Crystal; Space group; Functional; Result
NiPO₄; I4₁md; PBEsol; formation energy -1.46 eV per atom
FeIn₂Se₄; I-42m; PET-OMat-S (machine-learned potential); "elastic constant C44 21.75 GPa; Poisson's ratio (Hill average) 0.263; longitudinal speed of sound in a polycrystal 3.065 km/s; transverse speed of sound in a polycrystal 1.739 km/s; elastic Debye temperature 188.3 K"